{"formula": "lead chromium fluoride (PbCrF5)", "sg": "C2/c", "xc": "r²SCAN+U shifted to the HSE06 gap", "onset of direct absorption at 1 per μm [eV]": 5.46, "computed onset above band gap [eV]": 0.55, "onset of direct absorption at 10 per μm [eV]": 6.58, "direct absorption at 589 nm [per μm]": 0.00, "efficiency of an ideal solar cell 0.5 μm thick by direct absorption [%]": 0.0}
{"formula": "K2HgGeO4", "sg": "I-4", "xc": "r²SCAN shifted to the HSE06 gap", "onset of direct absorption at 1 per μm [eV]": 3.06, "computed onset above band gap [eV]": 0.12, "onset of direct absorption at 10 per μm [eV]": 3.96, "direct absorption at 589 nm [per μm]": 0.00, "efficiency of an ideal solar cell 0.5 μm thick by direct absorption [%]": 3.6}
{"formula": "Cs2LiPS4", "sg": "Fddd", "xc": "r²SCAN+rVV10 shifted to the HSE06 gap", "onset of direct absorption at 1 per μm [eV]": 4.24, "computed onset above band gap [eV]": 0.39, "onset of direct absorption at 10 per μm [eV]": 5.09, "direct absorption at 589 nm [per μm]": 0.00, "efficiency of an ideal solar cell 0.5 μm thick by direct absorption [%]": 0.0}
{"formula": "C12H8CuMo3N4O11", "sg": "P-1", "xc": "r²SCAN+rVV10 shifted to the HSE06 gap", "onset of direct absorption at 1 per μm [eV]": 4.02, "computed onset above band gap [eV]": 0.28, "onset of direct absorption at 10 per μm [eV]": 5.38, "direct absorption at 589 nm [per μm]": 0.00, "efficiency of an ideal solar cell 0.5 μm thick by direct absorption [%]": 0.0}
{"formula": "lithium silver strontium chloride (LiAgSrCl4)", "sg": "Imma", "xc": "r²SCAN+rVV10 shifted to the HSE06 gap", "onset of direct absorption at 1 per μm [eV]": 4.98, "computed onset above band gap [eV]": 0.29, "onset of direct absorption at 10 per μm [eV]": 6.00, "direct absorption at 589 nm [per μm]": 0.00, "efficiency of an ideal solar cell 0.5 μm thick by direct absorption [%]": 0.0}
{"formula": "sodium lithium bismuth bromide (Na2LiBiBr6)", "sg": "R3", "xc": "r²SCAN+rVV10 shifted to the HSE06 gap", "onset of direct absorption at 1 per μm [eV]": 4.34, "computed onset above band gap [eV]": 0.06, "onset of direct absorption at 10 per μm [eV]": 4.45, "direct absorption at 589 nm [per μm]": 0.00, "efficiency of an ideal solar cell 0.5 μm thick by direct absorption [%]": 0.0}
{"formula": "cesium iron chloride (Cs3Fe2Cl9)", "sg": "P-3m1", "xc": "r²SCAN+U+rVV10 shifted to the HSE06 gap", "onset of direct absorption at 1 per μm [eV]": 3.07, "computed onset above band gap [eV]": 0.00, "onset of direct absorption at 10 per μm [eV]": 3.29, "direct absorption at 589 nm [per μm]": 0.00, "efficiency of an ideal solar cell 0.5 μm thick by direct absorption [%]": 3.7}
{"formula": "calcium magnesium titanium oxide (CaMgTi2O6)", "sg": "C2/c", "xc": "r²SCAN shifted to the HSE06 gap", "onset of direct absorption at 1 per μm [eV]": 5.47, "computed onset above band gap [eV]": 0.06, "onset of direct absorption at 10 per μm [eV]": 5.54, "direct absorption at 589 nm [per μm]": 0.00, "efficiency of an ideal solar cell 0.5 μm thick by direct absorption [%]": 0.0}
{"formula": "Na2BiIO6", "sg": "P21/c", "xc": "r²SCAN shifted to the HSE06 gap", "onset of direct absorption at 1 per μm [eV]": 3.48, "computed onset above band gap [eV]": 0.65, "onset of direct absorption at 10 per μm [eV]": 3.59, "direct absorption at 589 nm [per μm]": 0.00, "efficiency of an ideal solar cell 0.5 μm thick by direct absorption [%]": 1.1}
{"formula": "C21H17NO", "sg": "P21", "xc": "r²SCAN+rVV10 shifted to the HSE06 gap", "onset of direct absorption at 1 per μm [eV]": 3.85, "computed onset above band gap [eV]": 0.17, "onset of direct absorption at 10 per μm [eV]": 3.87, "direct absorption at 589 nm [per μm]": 0.00, "efficiency of an ideal solar cell 0.5 μm thick by direct absorption [%]": 0.2}
{"formula": "potassium uranium vanadium oxide (K6U5V2O23)", "sg": "P21/c", "xc": "r²SCAN shifted to the HSE06 gap + spin-orbit coupling", "onset of direct absorption at 1 per μm [eV]": 3.52, "computed onset above band gap [eV]": 0.10, "onset of direct absorption at 10 per μm [eV]": 4.19, "direct absorption at 589 nm [per μm]": 0.00, "efficiency of an ideal solar cell 0.5 μm thick by direct absorption [%]": 1.2}
{"formula": "Sr4N2ClF", "sg": "R-3m", "xc": "r²SCAN shifted to the HSE06 gap", "onset of direct absorption at 1 per μm [eV]": 2.88, "computed onset above band gap [eV]": 0.16, "onset of direct absorption at 10 per μm [eV]": 3.17, "direct absorption at 589 nm [per μm]": 0.00, "efficiency of an ideal solar cell 0.5 μm thick by direct absorption [%]": 5.7}
{"formula": "sodium palladium oxide (Na2PdO2)", "sg": "Immm", "xc": "r²SCAN shifted to the HSE06 gap", "onset of direct absorption at 1 per μm [eV]": 3.81, "computed onset above band gap [eV]": 0.70, "onset of direct absorption at 10 per μm [eV]": 3.87, "direct absorption at 589 nm [per μm]": 0.00, "efficiency of an ideal solar cell 0.5 μm thick by direct absorption [%]": 0.2}
{"formula": "PuCl2F2", "sg": "Cmmm", "xc": "r²SCAN+rVV10 shifted to the HSE06 gap", "onset of direct absorption at 1 per μm [eV]": 3.14, "computed onset above band gap [eV]": 0.17, "onset of direct absorption at 10 per μm [eV]": 4.43, "direct absorption at 589 nm [per μm]": 0.00, "efficiency of an ideal solar cell 0.5 μm thick by direct absorption [%]": 2.8}
{"formula": "ZnMn3(P2O7)2", "sg": "P21/c", "xc": "r²SCAN+U shifted to the HSE06 gap", "onset of direct absorption at 1 per μm [eV]": 5.39, "computed onset above band gap [eV]": 0.92, "onset of direct absorption at 10 per μm [eV]": 7.08, "direct absorption at 589 nm [per μm]": 0.00, "efficiency of an ideal solar cell 0.5 μm thick by direct absorption [%]": 0.0}
{"formula": "C12H18N2O2", "sg": "C2/c", "xc": "r²SCAN+rVV10 shifted to the HSE06 gap", "onset of direct absorption at 1 per μm [eV]": 4.25, "computed onset above band gap [eV]": 0.04, "onset of direct absorption at 10 per μm [eV]": 4.27, "direct absorption at 589 nm [per μm]": 0.00, "efficiency of an ideal solar cell 0.5 μm thick by direct absorption [%]": 0.0}